Calculated properties

Compound; Case; Method; Remark; Result
the gas-phase ligand exchange Mo((CH3)3CN)2Cl2 + AlH3 → MoH((CH3)3CN)2Cl + AlH2Cl; -; transition-state theory with Eckart tunneling on PBE0-D3(BJ)//ωB97X-D3(BJ); "not checked against measurements; in ωB97M-V at 300 °C it's limited by collisions, so only an upper bound; overstated, as the saddle lies below the reactants; the pair may be trapped as a complex"; "log10 rate constant (cm3 molecule-1 s-1, 100 °C, high-P limit) -9.4; log10 rate constant (cm3 molecule-1 s-1, 200 °C, high-P limit) -9.3; log10 rate constant (cm3 molecule-1 s-1, 300 °C, high-P limit) -9.3; log10 rate constant (cm3 molecule-1 s-1, 400 °C, high-P limit) -9.2"
gas-phase abstraction Cu(P(CH3)3)(acac) + CH3 → Cu(CH3C(O)CHC(CH2)O)(P(CH3)3) + CH4; acac: acetylacetonate; transition-state theory with Eckart tunneling on PW6B95-D3(BJ)//ωB97X-D3(BJ); not checked against measurements; "log10 rate constant (cm3 molecule-1 s-1, 100 °C, high-P limit) -16.8; log10 rate constant (cm3 molecule-1 s-1, 200 °C, high-P limit) -16.1; log10 rate constant (cm3 molecule-1 s-1, 300 °C, high-P limit) -15.6; log10 rate constant (cm3 molecule-1 s-1, 400 °C, high-P limit) -15.2"
gas-phase ligand-exchange reaction SiH2Br2 + AlH3 → SiH3Br + AlH2Br; -; transition-state theory with Eckart tunneling on CCSD(T)//ωB97X-D3(BJ); "not checked against measurements; overstated, as the saddle lies below the reactants; its basis overbinds saddles with such heavy atoms, so the barrier is probably too low"; "log10 rate constant (cm3 molecule-1 s-1, 100 °C, high-P limit) -14.3; log10 rate constant (cm3 molecule-1 s-1, 200 °C, high-P limit) -14.1; log10 rate constant (cm3 molecule-1 s-1, 300 °C, high-P limit) -13.9; log10 rate constant (cm3 molecule-1 s-1, 400 °C, high-P limit) -13.8"
gas-phase reaction of NbBr5 with CH3CH(CH3)OH to form Nb(CH3CH(CH3)O)Br4 by proton transfer and HBr elimination; -; transition-state theory with Eckart tunneling on r2SCAN-D4//ωB97X-D3(BJ); "the same calculation in ωB97M-V missed its lab check on rates; overstated, as the saddle lies below the reactants"; "log10 rate constant (cm3 molecule-1 s-1, 100 °C, high-P limit) -13.4; log10 rate constant (cm3 molecule-1 s-1, 200 °C, high-P limit) -13.9; log10 rate constant (cm3 molecule-1 s-1, 300 °C, high-P limit) -14.2; log10 rate constant (cm3 molecule-1 s-1, 400 °C, high-P limit) -14.4"
gas-phase addition MoO2(C5H7O2)2 + HCHO → Mo(HCOO)(C5H7O2)2(OH); acac: acetylacetonate; transition-state theory with Eckart tunneling on PBE0-D3(BJ)//ωB97X-D3(BJ); "not checked against measurements; needs a change of spin, so may be far slower; may be far slower at low pressure; a path in another spin may be far faster"; "log10 k_HPL (triplet pathway, T = 100 °C, k in cm³/molecule/s) -43.5; log10 k_HPL (triplet pathway, T = 200 °C, k in cm³/molecule/s) -37.2; log10 k_HPL (triplet pathway, T = 300 °C, k in cm³/molecule/s) -33.1; log10 k_HPL (triplet pathway, T = 400 °C, k in cm³/molecule/s) -30.1"
gas-phase reaction MoO2Br2 + SiCl(OSiH3)3 → MoO(OSi(OSiH3)3)Br2Cl; "second reactant: a molecular model of a chloride; surface modeled: silica"; transition-state theory with Eckart tunneling on r2SCAN-D4//ωB97X-D3(BJ); "not checked against measurements; another of the model's groups binds in the highest saddle, which may lie too low"; "log10 rate constant (cm3 molecule-1 s-1, 100 °C, high-P limit) -28.0; log10 rate constant (cm3 molecule-1 s-1, 200 °C, high-P limit) -25.8; log10 rate constant (cm3 molecule-1 s-1, 300 °C, high-P limit) -24.3; log10 rate constant (cm3 molecule-1 s-1, 400 °C, high-P limit) -23.2"
gas-phase abstraction Ru(MeCp)2 + NH2 → Ru(cyclo[C(CH2)CHCHCHCH])(MeCp) + NH3; -; transition-state theory with Eckart tunneling on PW6B95-D3(BJ)//ωB97X-D3(BJ); not checked against measurements; "log10 rate constant (cm3 molecule-1 s-1, 100 °C, high-P limit) -15.4; log10 rate constant (cm3 molecule-1 s-1, 200 °C, high-P limit) -15.0; log10 rate constant (cm3 molecule-1 s-1, 300 °C, high-P limit) -14.7; log10 rate constant (cm3 molecule-1 s-1, 400 °C, high-P limit) -14.4"
vapor-phase N2H4 addition to OsO4 producing OsO3(NH2NH)(OH); -; transition-state theory with Eckart tunneling on CCSD(T)//ωB97X-D3(BJ); "not checked against measurements; part of the path wasn't followed, so the barrier may be higher; may be far slower at low pressure; its basis overbinds saddles with such heavy atoms, so the barrier is probably too low"; "log10 rate constant (cm3 molecule-1 s-1, 100 °C, high-P limit) -27.2; log10 rate constant (cm3 molecule-1 s-1, 200 °C, high-P limit) -24.4; log10 rate constant (cm3 molecule-1 s-1, 300 °C, high-P limit) -22.5; log10 rate constant (cm3 molecule-1 s-1, 400 °C, high-P limit) -21.1"